Calculated properties

r2SCAN+rVV10 predicts that Ti2GaCsO6 [Immm] has an enthalpy of formation of -2.9 eV atom⁻¹.
evGW0 gives scheelite zirconium germanate a calculated VBM–CBM gap of 6.6 eV.